Computed values

* tetragonal CdGeN2 (I-42d): r2SCAN ρ_calc 6.78 g/cm³, energy relative to competing phases 10 meV per atom, cohesive energy Ec 3.73 eV atom⁻¹
* tetragonal Pd9Mn2Nb (P4/mmm): r2SCAN ρ_calc 10.67 g/cm³, energy relative to competing phases 37 meV per atom, cohesive energy Ec 4.53 eV atom⁻¹, density of states at the Fermi energy 0.45 per eV per atom
* Sr3Ga2O6 (R-3m): r2SCAN ρ_calc 4.64 g/cm³, energy relative to competing phases 53 meV per atom, cohesive energy Ec 5.17 eV atom⁻¹
* hexagonal InPtLa (P-62m): r2SCAN ρ_calc 10.35 g/cm³, energy relative to competing phases -62 meV per atom, cohesive energy Ec 5.11 eV atom⁻¹, density of states at the Fermi energy 0.79 per eV per atom